DFT results

| Formula | Symmetry | Case | Functional | Remark | Result |
|---|---|---|---|---|---|
| Cu2O(100) with 5.6 bridging OH/nm² (model of native copper oxide) | - | reaction Ru(tmm)(CO)3 → Ru(tmm)(CO)2* + CO (Ru(tmm)(CO)3 = tricarbonyl(trimethylenemethane)ruthenium), 1.43 nm² cell | HSE06-D3(BJ)//r²SCAN+rVV10 | r2SCAN+rVV10 missed its lab check on barriers; the saddle may be that of another motion | activation barrier (from the adsorbed state) 1.83 eV; transition-state energy (relative to the separated reactants) 1.02 eV |
| TiSi2 | Fddd, orthorhombic | Si-site Sn | r²SCAN | not checked against measurements | solution energy (against bulk Sn and bulk Si) 1.30 eV |
| the intermediate in the aqueous cleavage of the Si-F bond of Si(SiH3)3-F (a cluster model of silicon after a halogen's etch) by OH⁻ | - | 4 further explicit waters, etchant at 1 mol/L, associative path; at this point: adduct | ωB97M-V/SMD//B3LYP-D4 | - | Si-F Wiberg bond order (bond to the leaving group) 0.34; intrinsic atomic orbital charge on the central Si 0.78 e; intrinsic atomic orbital charge on the leaving F -0.65 e; Si-O Wiberg bond order (new bond) 0.68 |
| In-Ga-Zn oxide (amorphous, 5:1:6 metal atomic ratio) | - | O atom (bonded to 2 In and 2 Zn at 2.01 to 2.13 Å), defect-free, quenched sample 1 | r²SCAN with semicore states | such values missed their lab check; a learned potential made the glass; the sign means little, as η is near 1 | quadrupole coupling C_Q of ¹⁷O 2.94 MHz |
| gas-phase dissociation SnF(dmamp) → SnF + dmamp | - | dmamp: 1-dimethylamino-2-methyl-2-propoxo | PBE0-D3(BJ)//ωB97X-D3(BJ) | not checked against measurements | bond dissociation energy at 0 K 4.09 eV |
| ZrO2:Ge (Pca2₁, Ge on 6.25% of cation sites) | - | (111) film at -1% biaxial strain, one quasi-random Zr30Ge2O64 cell, lowest unconstrained path found for polarization reversal in 32 formula units | HSE06 on r²SCAN+rVV10 geometries | - | computed band gap (at the transition state) 5.50 eV |
| bare NiSi(010), in the setting Pnma, whose b is the shortest axis | - | C atom (bonded to 2 H, N and C) of intact adsorbed HNEtMe, coverage 0.89 per nm² | r²SCAN ΔSCF on r²SCAN+rVV10 geometries | its lab check passed, but had no case like this; the thin slab distorts; the surface is metastable, as it has a lower form | core-level C 1s binding energy (from the Fermi level, calibrated to one measured line) 286.36 eV |
| HfCl4 on α-cristobalite SiO2 (101) with 4.9 Cl per square nanometre | - | coverage 0.61 per nm², intact | RPA+rSE@PBEsol//r²SCAN+rVV10 | not checked against measurements | adsorption energy (negative if bound) -0.40 eV |
| the intermediate in the aqueous cleavage of the Si-O bond of Si(OH)3-OB(OH)2 (a cluster model of borosilicate glass) by HF with H3O⁺ | - | 3 further explicit waters, etchant at 1 mol/L, its parts already together, associative path; at this point: adduct | B3LYP-D4/C-PCM | - | Si-O distance (bond to the leaving group) 1.636 Å; Si-F distance (new bond) 1.708 Å; angle between the new bond and the bond to the leaving group 93 degrees |
| H2O* → OH* + H* on Mo(110) already carrying 10.7 × 10¹⁴ F adatoms/cm² | - | 1.12 nm² cell | r²SCAN+rVV10//rev-vdW-DF2 | the same calculation in rev-vdW-DF2 missed its lab check on clean surfaces' barriers; the layer has a lower arrangement that the search missed; the barrier may be too high, as the path starts above the reactants' lowest state; any barrier to entering the layer is left out | energy of the transition state relative to the gas-phase reactant -0.16 eV |
| the gas-phase dissociative electron attachment e⁻ + GaMe(OMe) → GaMe + OCH3⁻ | - | - | PBE0-D3(BJ)//ωB97X-D3(BJ) | not checked against measurements | thermochemical threshold energy at 0 K 0.86 eV |
| indium gallium oxide (amorphous, 1 In per 5 Ga) | - | O atom (bonded to 4 Ga; 2.63 Å from the defect) at interstitial H (charge +1; as a hydroxyl; nearest metals Ga at 2.4 Å, Ga at 2.5 Å, In at 2.7 Å, Ga at 2.8 Å and Ga at 3.0 Å) | r²SCAN | such values missed their lab check; a learned potential made the glass | quadrupole coupling C_Q of ¹⁷O -2.71 MHz; field-gradient asymmetry η 0.60 |
| the reaction NHN* → N2* + H* on N-terminated ε-TaN(10-11) | - | - | harmonic transition-state theory on rev-vdW-DF2 | this method missed its lab check on barriers | log10 of the forward rate constant in s⁻¹ (200 °C) 0.4; log10 of the forward rate constant in s⁻¹ (300 °C) 2.6; log10 of the forward rate constant in s⁻¹ (400 °C) 4.1; log10 of the backward rate constant in s⁻¹ (300 °C, per site at unit coverages) -1.5 |
| HF2⁻-induced rupture of the Ge–H bond of GeH3-H in aqueous media | - | 3 further explicit waters, etchant at 1 mol/L, direct path with no adduct | ωB97M-V/SMD//B3LYP-D4 | this method missed its lab check | Gibbs energy of the reactant complex relative to the separated reactants (25 °C) 26.9 kJ/mol; Gibbs energy of the transition state relative to the separated reactants (Ge-F forms, Ge-H breaks and H transfer, 25 °C) 128.3 kJ/mol; Gibbs energy of the product complex relative to the separated reactants (25 °C) 10.4 kJ/mol |
| Si-I | - | N interstitial defect, charge 0, spin 1/2, about Cs symmetry, nucleus: N with 3 Si at 1.73 to 1.78 Å, part of the defect, 1.73 Å from the atom with the most spin | r²SCAN on HSE06 geometries | rough, as it's sensitive to the k-mesh; in a test radical the isotropic part was over 25% off the all-electron value | isotropic ¹⁴N hyperfine coupling a 7.43 MHz; axial ¹⁴N hyperfine coupling b (A∥ = a + 2b) 0.97 MHz |
| polar orthorhombic (Pca21) HfO2 with Al on 6.25% of the cation sites and compensating vacancies on 1.56% of the O sites | - | clamped to the polar phase's (111) plane at +2% biaxial strain, in its own lowest orientation, one quasi-random Hf30Al2O63 cell | r²SCAN+rVV10 | - | effective coordination number of Al 5.1; mean bond length of Al 1.912 Å; effective coordination number of Hf 6.5; mean bond length of Hf 2.125 Å; effective coordination number of O 3.3; mean bond length of O 2.111 Å |
| anatase-phase TiO2 in which germanium replaces 1 of the titanium atoms in 8 formula units | - | stress-free, space group P-42m | DD-PBE0 on r²SCAN+rVV10 geometries | not checked against measurements | computed band gap 3.49 eV |
| Ir(111) with one fcc-bound O atom per four top-layer Ir atoms (2×2 periodicity) | - | reacted HfI4 (split into HfI3 (on Ir and O) and I (on Ir)), coverage 0.98 per nm² | r²SCAN on r²SCAN+rVV10 geometries | other products may be lower | work function with the adsorbate 5.59 eV |
| gaseous bis(cyclopentadienyl)dihydridotungsten (WCp2H2) | - | W atom (bonded to 2 H and 10 C), isolated molecule | r²SCAN on r²SCAN+rVV10 geometries | - | Bader charge of W (ground state) 1.50 e; Bader charge of W (with the core hole, counting its charge) 1.17 e |
| C | Fd-3m, cubic | N on a lattice site, charge 0, spin 1/2, about C3v symmetry, nucleus: C with 3 C at 1.48 Å, with the most spin | r²SCAN on HSE06 geometries | in a test radical the isotropic part was over 25% off the all-electron value | isotropic ¹³C hyperfine coupling a 232 MHz; axial ¹³C hyperfine coupling b (A∥ = a + 2b) 70.6 MHz |
| a-InGaZnO4 (low density, 5.53 g/cc) | - | O atom (bonded to 3 Ga; 2.76 Å from the defect) at an O vacancy holding one H (charge -1; as H on metal; the missing O was bonded to 1 In and 2 Ga; nearest metals Ga at 1.6 Å, In at 2.3 Å, Ga at 2.6 Å, Zn at 3.5 Å and Ga at 3.5 Å) | HSE06 on r²SCAN geometries | such values missed their lab check; a learned potential made the glass; metals trap two of the electrons, and in HSE06 such forms are almost never as stable as charge +1; includes a lasting rearrangement of the glass | quadrupole coupling C_Q of ¹⁷O 5.65 MHz |
| electron-attachment-induced cleavage of vapor-phase NiO2 into neutral NiO and the atomic oxygen anion | - | - | ωB97M-V//ωB97X-D3(BJ) | not checked against measurements; a ground state's spin is unsure | thermochemical threshold energy at 0 K 1.54 eV |
| SiMe3(NEt2) adsorbed on bare Co(0001) | - | coverage 0.68 per nm², reacted: split into SiC6H16N (on Co) and CH3 (on Co), 1 Si-C bond opened | r²SCAN+rVV10 | this method missed its lab check; other products may be lower | reactive adsorption energy from the gas (negative if exothermic) -1.63 eV |
| wurtzite GaN with Be on 16.7% of the cation sites and Sn on 16.7% of the cation sites | - | stress-free, one quasi-random Ga32Be8Sn8N48 cell, single domain | r²SCAN+rVV10 | not checked against measurements | elastic constant C11 336 GPa; elastic constant C12 125 GPa; elastic constant C13 96 GPa; elastic constant C33 359 GPa; elastic constant C44 91 GPa |